First-principles data

| Compound | Space group | Case | Functional | Remark | Result |
|---|---|---|---|---|---|
| β-Ga₂O₃ | #12 | (Oᵢ + Oᵢ) complex, charge 0, on the O site with 3 Ga at 1.84 to 1.94 Å, atom: O with 1 O at 1.47 Å and 3 Ga at 1.93 to 2.24 Å, bonded to the defect's own O | HSE06 ΔSCF on r2SCAN geometries | such values missed their lab check | ΔE_B(O 1s) relative to the same site in the perfect lattice 1.92 eV; O 1s BE shift referenced to the mean over O sites in the pristine host 1.69 eV |
| InGaZnO₄ (amorphous, low density, 5.24 g/cm³) | - | O atom (neighbours Zn at 1.84 Å (which has 3 O), Ga at 1.85 Å (4 O), Zn at 1.89 Å (3 O); 2.8 Å from the defect) at an O vacancy (charge +2; the missing O was bonded to 1 In and 3 Zn; nearest metals In at 2.2 Å, Zn at 2.3 Å, Zn at 2.4 Å, Zn at 2.5 Å and Ga at 3.6 Å) | HSE06 ΔSCF on r2SCAN geometries | not checked against measurements; a learned potential made the glass; includes a lasting rearrangement of the glass; without the cell's charged background, about 0.2 eV higher per unit of positive charge | O 1s binding energy relative to the average for oxygen in the defect-free film 0.41 eV |
| orthorhombic HfO2(100) on amorphous Al2O3 | - | O atom (bonded to 3 Hf at 2.03 to 2.16 Å; 5.8 Å into the orthorhombic HfO2 from the interface) in a stack | r2SCAN ΔSCF on HSE06 geometries | atoms' shifts narrowly missed their lab check; one small model of the interface | shift in oxygen 1s binding energy from the average for atoms inside the orthorhombic-phase HfO₂ -0.19 eV |
| bare (100)-oriented silicon surface with asymmetric dimers in a primitive (2×2) pattern | - | O atom (bonded to C, and to Si of the surface; O-C 1.20 Å, O-surface Si 1.95 Å) of intact adsorbed Cr(CO)6, coverage = 0.85/nm2 | PBEsol ΔSCF on r2SCAN+rVV10 geometries | not checked against measurements; less sure, as electrons probably drifted into a level that the hole pulls down | O 1s binding energy minus that of O bonded to C in gaseous Cr(CO)₆ -1.17 eV |
| a-InGaZnO (In:Ga:Zn = 1:3:2) | - | O atom (neighbours Ga at 1.91 Å (which has 4 O), In at 2.14 Å (5 O), In at 2.14 Å (5 O), Zn at 2.43 Å (4 O); 2.69 Å from the defect) at an O vacancy holding one H (charge -1; as H on metal; the missing O was bonded to 1 In and 2 Ga; nearest metals Ga at 1.5 Å, Ga at 1.7 Å, In at 2.7 Å, Zn at 3.1 Å and In at 3.5 Å) | r2SCAN ΔSCF | not checked against measurements; a learned potential made the glass; metals trap two of the electrons, and in HSE06 such forms are almost never as stable as charge +1; without the cell's charged background, about 0.2 eV higher per unit of positive charge | O 1s binding energy relative to the average for oxygen in the defect-free film -0.63 eV |
| α-cristobalite SiO₂(101) surface with 4.9 single silanol groups per nm² | - | O atom (in CF2O; bonded to C, and to Si of the surface) of reacted COF2 (turned into CHF2O2 (with OH from the slab, on Si)), coverage = 0.61/nm2 | r2SCAN ΔSCF on r2SCAN+rVV10 geometries | not checked against measurements; other products may be lower | O 1s binding energy minus that of O bonded to C in gaseous COF₂ -1.66 eV; initial-state part of BE(O 1s) − BE(1s of C-bonded O in COF₂ gas) -0.07 eV; final-state effect on the O 1s core-electron binding energy shift from O bonded to C in gaseous COF₂ -1.59 eV |
| amorphous Al₂O₃ bearing 7.2 OH groups per square nanometer | - | O atom (bonded to C, and to Al of the surface) of intact adsorbed HCHO, coverage = 0.90/nm2 | HSE06 ΔSCF on r2SCAN+rVV10 geometries | not checked against measurements; one small patch, and a learned potential made the glass; the surface is metastable, as it has a lower form; at best metastable, as a reacted form is lower; less sure, as electrons probably drifted into a level that the hole pulls down | O 1s binding energy minus that of O bonded to C in gaseous HCHO -0.07 eV |
| monoclinic HfO2(001) on amorphous SiO2 | - | O atom (bonded to 2 Si at 1.59 to 1.79 Å with an angle of 134°; 2.3 Å from the defect's centre; 4.1 Å into the amorphous SiO2 from the interface) at interstitial H (charge -1; 5.2 Å into the amorphous SiO2 from the interface) in a stack | PBEsol ΔSCF on HSE06 geometries | atoms' shifts narrowly missed their lab check; one small model of the interface | XPS binding-energy shift of O 1s from the same atom's defect-free value -2.52 eV; O 1s ΔBE, initial-state part (with defect minus without, same atom) -2.22 eV; final-state contribution to the O 1s core-level shift relative to the same atom without the defect -0.30 eV |
| hydroxylated m-HfO₂(-111) with terminal and bridging OH coverages of 2.3 and 2.3 nm⁻² | - | O atom (in C4H13HfN2O; bonded to H and Hf) of the adsorbed product of the step O-Hf(NMe2)3* + H2O → O-Hf(NMe2)2(OH)* + HNMe2 (earlier: Hf(NMe2)4 binds at O-H and loses NMe2 as HNMe2), coverage = 0.76/nm2 | HSE06 ΔSCF on r2SCAN+rVV10 geometries | not checked against measurements; the product may have lower forms | O 1s XPS peak shift in binding energy, referenced to O with 2 bonded H neighbours in H₂O vapour -3.24 eV |
| HfO2/SiO2 on Si0.75Ge0.25(001) strained to Si | - | O atom (bonded to 1 Si at 1.56 Å and 1 Hf at 2.01 Å with an angle of 126°; 0.1 Å into the amorphous HfO2 from the SiO2/HfO2 interface nearest the channel's upper face) in a stack | PBEsol ΔSCF on HSE06 geometries | atoms' shifts narrowly missed their lab check; one small model of the interface; the alloy is an ordered stand-in; a final state kept from drawing electrons into an empty level; includes this model's interface dipole | O 1s core-level shift relative to the mean binding energy inside the amorphous SiO₂ on the channel's top face -1.53 eV; initial-state O 1s CLS vs. the mean line inside a-SiO₂ on the upper channel face -1.09 eV; core-hole relaxation part of the O 1s chemical shift with respect to the interior average of the amorphous SiO₂ on the channel's upper surface -0.44 eV |
| amorphous HfO₂ film with TiN(001) top and bottom electrodes and 5.2 × 10¹⁴ cm⁻² of extra oxygen | - | O atom (bonded to 1 Ti at 1.83 Å and 2 Hf at 2.07 to 2.10 Å; 2.8 Å from the defect's centre; 1.8 Å into the amorphous HfO2 from the electrode's outer plane) at interstitial O (1.8 Å into the amorphous HfO2 from the electrode's outer plane) in a stack | r2SCAN ΔSCF | atoms' shifts narrowly missed their lab check; one small model of the interface; the stack has a lower, rebuilt form; includes a wider rearrangement of the stack; atoms move off their sites; the shift's zero is unsure by a few tenths of an eV | O 1s CLS vs. the mean BE 3–5.5 Å from the metal in defect-free a-HfO₂ -0.39 eV |
| a-InGaZnO (In:Ga:Zn = 2:1:1) | - | O atom (neighbours In at 2.09 Å (which has 5 O), In at 2.16 Å (6 O), Zn at 2.33 Å (5 O), In at 2.38 Å (6 O); 2.59 Å from the defect) at interstitial H (charge -1; as H on metal; nearest metals Ga at 1.6 Å, Zn at 2.4 Å, In at 2.7 Å, In at 3.3 Å and In at 3.3 Å) | HSE06 ΔSCF on r2SCAN geometries | not checked against measurements; a learned potential made the glass; usually not the lowest form at this charge; without the cell's charged background, about 0.2 eV higher per unit of positive charge | O 1s binding energy relative to the average for oxygen in the defect-free film -0.96 eV |
| orthorhombic Hf0.5Zr0.5O2(100) on amorphous Al2O3 | - | mean line of the regular O atoms inside the amorphous Al2O3 in a stack | HSE06 ΔSCF | one small model of the interface; the alloy is an ordered stand-in; includes this model's interface dipole | shift in oxygen 1s binding energy from the average for atoms inside the orthorhombic-phase Hf₀.₅Zr₀.₅O₂ 0.87 eV |
| amorphous In-Ga-Zn oxide (In:Ga:Zn = 5:1:6) | - | O atom (of a hydroxyl; neighbours In at 2.13 Å (which has 5 O), In at 2.21 Å (5 O), In at 2.47 Å (6 O); H at 1.006 Å; 1.01 Å from the defect) at an O vacancy holding two H (charge +2; as one H on metal and a hydroxyl; the missing O was bonded to 3 In; nearest metals In at 2.0 Å, In at 2.3 Å, In at 2.6 Å, In at 2.9 Å and In at 3.3 Å) | HSE06 ΔSCF on r2SCAN geometries | a learned potential made the glass; without the cell's charged background, about 0.2 eV higher per unit of positive charge | O 1s binding energy relative to the average for oxygen in the defect-free film 1.75 eV |
| a-InGaZnO (In:Ga:Zn = 2:1:2) | - | O atom (of a hydroxyl; neighbours Ga at 2.02 Å (which has 5 O), Ga at 2.02 Å (5 O), Zn at 2.29 Å (5 O); H at 0.971 Å; 0.97 Å from the defect) at interstitial H (charge -1; as a hydroxyl; nearest metals Ga at 2.5 Å, Ga at 2.6 Å, Zn at 2.7 Å, Zn at 2.7 Å and Zn at 3.0 Å) | r2SCAN ΔSCF | a learned potential made the glass; it may ionize in a larger cell; metals trap two of the electrons, and in HSE06 such forms are almost never as stable as charge +1; includes a lasting rearrangement of the glass; without the cell's charged background, about 0.2 eV higher per unit of positive charge | O 1s binding energy relative to the average for oxygen in the defect-free film 1.37 eV |
| amorphous In-Ga-Zn oxide (In:Ga:Zn = 1:1:4) | - | O atom (neighbours Zn at 1.87 Å (which has 4 O), Zn at 1.89 Å (4 O), Zn at 1.89 Å (5 O); 1.98 Å from the defect) at an O vacancy (charge +2; the missing O was bonded to 1 Ga and 3 Zn; nearest metals Zn at 1.8 Å, Zn at 2.3 Å, Zn at 2.3 Å, Ga at 2.3 Å and Ga at 3.2 Å) | LAK ΔSCF on r2SCAN geometries | not checked against measurements; a learned potential made the glass; includes a lasting rearrangement of the glass; without the cell's charged background, about 0.2 eV higher per unit of positive charge | O 1s binding energy relative to the average for oxygen in the defect-free film -0.69 eV |
| (001)-oriented monoclinic HfO₂ between (001)-oriented Ti₃AlC electrodes | - | added O atom (bonded to 1 Al at 1.83 Å and 4 Ti at 2.03 to 2.06 Å; 4.1 Å into the electrode from the electrode's outer plane) at interstitial O (4.1 Å into the electrode from the electrode's outer plane) in a stack | PBEsol ΔSCF on r2SCAN geometries | atoms' shifts narrowly missed their lab check; one small model of the interface; the stack's own moments are left out; the shift's zero is unsure by a few tenths of an eV; includes this model's interface dipole | ΔE_B(O 1s) with respect to the mean E_B 3 to 5.5 Å from the metal in monoclinic HfO₂(001) without the defect 0.06 eV; initial-state component of the O 1s CLS vs. the mean line in pristine m-HfO₂(001) at 3–5.5 Å from the metal 0.52 eV; core-hole screening contribution to the O 1s BE shift, referenced to the average over sites 3–5.5 Å from the metal in defect-free m-HfO₂(001) -0.46 eV |
| all-amorphous Al₂O₃-on-SiO₂ stack | - | O atom (bonded to 2 Si at 1.60 to 1.61 Å with an angle of 150°; 2.4 Å from the defect's centre; 6.4 Å into the amorphous SiO2 from the interface) at an O vacancy (charge 0; 5.9 Å into the amorphous SiO2 from the interface) in a stack | HSE06 ΔSCF | atoms' shifts narrowly missed their lab check; one small model of the interface; includes this model's interface dipole | O 1s CLS vs. mean BE inside defect-free a-Al₂O₃ 0.39 eV |
| SiO₂/Si(110) (model 2) | - | O atom (bonded to 3 Si at 1.77 to 1.91 Å; 1.8 Å from the defect's centre; 3.1 Å into the amorphous SiO2 from the interface) at a Si dangling bond (backed by three O) (charge +1; 3.2 Å into the amorphous SiO2 from the interface) in a stack | r2SCAN ΔSCF on HSE06 geometries | atoms' shifts narrowly missed their lab check; one small model of the interface | O 1s CLS vs. mean BE inside defect-free a-SiO₂ 2.16 eV |
| amorphous In-Ga-Zn oxide (In:Ga:Zn = 3:1:2) | - | O atom (of a hydroxyl; neighbours Ga at 1.94 Å (which has 4 O), Zn at 2.25 Å (4 O), In at 2.27 Å (5 O); H at 0.974 Å; 0.97 Å from the defect) at interstitial H (charge -1; as a hydroxyl; nearest metals Ga at 2.5 Å, In at 2.8 Å, Zn at 2.8 Å, Zn at 3.2 Å and Ga at 3.3 Å) | HSE06 ΔSCF on r2SCAN geometries | a learned potential made the glass; it may ionize in a larger cell; metals trap two of the electrons, and in HSE06 such forms are almost never as stable as charge +1; without the cell's charged background, about 0.2 eV higher per unit of positive charge | O 1s binding energy relative to the average for oxygen in the defect-free film 2.40 eV |
| all-amorphous Al₂O₃-on-In₃GaZn₂O₈ stack | - | O atom (bonded to 1 N at 1.54 Å and 2 Al at 1.79 to 1.80 Å; bonded to the added N; 4.3 Å into the amorphous Al2O3 from the interface) at an O vacancy with added N (charge +1; 5.2 Å into the amorphous Al2O3 from the interface) in a stack | HSE06 ΔSCF | atoms' shifts narrowly missed their lab check; one small model of the interface; includes a wider rearrangement of the stack | XPS binding-energy shift of O 1s from the same atom's defect-free value 1.64 eV |
| Ge | - | (S_Ge + Oᵢ) complex, at the measured lattice, charge +2, atom: O with 2 Ge at 1.76 to 1.81 Å, part of the defect | HSE06 ΔSCF on r2SCAN geometries | such values missed their lab check; one k-point can split like atoms by about 0.3 eV | O 1s binding energy minus that of interstitial oxygen in charge state 0 0.74 eV |
| a-InGaZnO (In:Ga:Zn = 2:2:1) | - | O atom (neighbours Ga at 1.86 Å (which has 4 O), Ga at 1.88 Å (4 O), In at 2.18 Å (5 O)), quenched, defect-free, sample ID 6 | r2SCAN ΔSCF | not checked against measurements; a learned potential made the glass | O 1s binding energy relative to the average for oxygen in the defect-free film 0.22 eV |
| bare cubic TaN(100), distorted | - | O atom (bonded to 2 Ta of the surface; one of 2 alike) of reacted O3 (split into 3 × O (on Ta)), coverage 0.65 per nm² | RPBE ΔSCF on r2SCAN+rVV10 geometries | not checked against measurements; the thin slab distorts; the surface is metastable, as it has a lower form; the slab is probably too thin, so it may be 0.4 eV off; other products may be lower | O 1s binding energy shift relative to O bonded to O in gas-phase O₃, after adding the work function of the adsorbate-free surface -8.27 eV |
| all-amorphous ZrO₂-on-Al₂O₃ stack | - | O atom (bonded to 1 Al at 1.88 Å and 2 Zr at 2.05 to 2.14 Å; 2.8 Å from the defect's centre; 1.7 Å into the amorphous ZrO2 from the interface) at an O vacancy (charge +2; 3.1 Å into the amorphous ZrO2 from the interface) in a stack | PBEsol ΔSCF on HSE06 geometries | atoms' shifts narrowly missed their lab check; one small model of the interface; includes a wider rearrangement of the stack | O 1s CLS vs. mean BE inside defect-free a-ZrO₂ 1.10 eV; initial-state term of the O 1s XPS chemical shift, measured from the mean peak position within the amorphous ZrO₂ layer of the model without the defect 0.74 eV; final-state relaxation component of the oxygen 1s photoemission shift from the average line inside the amorphous ZrO₂ before the defect is introduced 0.36 eV |
| a-InGaZnO (In:Ga:Zn = 3:1:1) | - | O atom (of a hydroxyl; neighbours In at 2.28 Å (which has 6 O), In at 2.30 Å (6 O), In at 2.31 Å (6 O); H at 0.977 Å; 0.98 Å from the defect) at interstitial H (charge +1; as a hydroxyl; nearest metals In at 2.6 Å, Zn at 2.7 Å, In at 2.7 Å, Ga at 2.7 Å and In at 2.8 Å) | LAK ΔSCF on r2SCAN geometries | a learned potential made the glass; without the cell's charged background, about 0.2 eV higher per unit of positive charge | O 1s binding energy relative to the average for oxygen in the defect-free film 2.17 eV |
| clean NiSi(010) surface (indexed in Pnma with b as the shortest axis) | - | O atom (bonded to Si and 2 Ni of the surface) of reacted O3 (split into O (on Si) and 2 × O (on Ni and Si)), coverage = 0.89/nm2 | r2SCAN ΔSCF on r2SCAN+rVV10 geometries | not checked against measurements; the thin slab distorts; the surface is metastable, as it has a lower form; other products may be lower | O 1s binding energy shift relative to O bonded to O in gas-phase O₃, after adding the work function of the adsorbate-free surface -6.74 eV; O 1s core-level shift in the initial-state approximation (referenced to O bonded to O in gas-phase O₃, with the pre-adsorption work function added) -2.60 eV; screening contribution to the O 1s binding energy shift vs. O bonded to O in gaseous O₃ (adsorbate-free surface work function added) -4.14 eV |
| (2×1)-reconstructed Si₀.₅Ge₀.₅(100) with each dimer atom capped by a single H | - | O atom (in C5H13AlO; bonded to C and Al, and to Si of the surface) of reacted AlMe2(OiPr) (inserted into a surface Ge-Si bond), coverage = 0.82/nm2 | HSE06 ΔSCF on r2SCAN+rVV10 geometries | not checked against measurements; one random arrangement of the alloy; other products may be lower | O 1s CLS vs. the central O of C–O–Al in gaseous Me2AlOiPr 0.89 eV |
| amorphous Ga-Zn oxide (Ga:Zn = 1:1) | - | O atom (neighbours Ga at 1.83 Å (which has 5 O), Ga at 1.88 Å (5 O), Zn at 1.93 Å (5 O); 3.88 Å from the defect) at interstitial H (charge -1; as H on metal; nearest metals Zn at 1.6 Å, Ga at 2.2 Å, Ga at 2.4 Å, Ga at 2.9 Å and Ga at 3.0 Å) | r2SCAN ΔSCF | not checked against measurements; a learned potential made the glass; usually not the lowest form at this charge; without the cell's charged background, about 0.2 eV higher per unit of positive charge | O 1s binding energy relative to the average for oxygen in the defect-free film -0.87 eV |
| pristine rhodium (111) substrate | - | O atom (bonded to H and C) of intact adsorbed acetic acid, coverage = 1.01/nm2 | PBEsol ΔSCF on r2SCAN+rVV10 geometries | not checked against measurements | ΔBE(O 1s) vs. O bonded to H and C in AcOH(g), bare-surface work function added -1.85 eV |
| amorphous Al₂O₃ capacitor with Mo(110) electrodes and 6.2 excess O atoms per nm² | - | O atom (bonded to 1 Al at 1.81 Å and 2 Mo at 1.97 to 2.06 Å; 2.5 Å from the defect's centre; 1.3 Å outside the electrode's outer plane) at a Mo vacancy (0.3 Å outside the electrode's outer plane) in a stack | r2SCAN ΔSCF | atoms' shifts narrowly missed their lab check; one small model of the interface; the stack has a lower, rebuilt form; the shift's zero is unsure by a few tenths of an eV | O 1s CLS vs. the mean BE 3–5.5 Å from the metal in defect-free a-Al₂O₃ -1.83 eV |
| SiO₂ on Si₀.₇₅Ge₀.₂₅(110) pseudomorphic to Si | - | O atom (bonded to 2 Si at 1.62 to 1.64 Å with an angle of 151°; 0.5 Å into the amorphous SiO2 from the interface) in a stack | HSE06 ΔSCF | atoms' shifts narrowly missed their lab check; one small model of the interface | ΔBE(O 1s) vs. the amorphous SiO₂ interior mean -0.96 eV |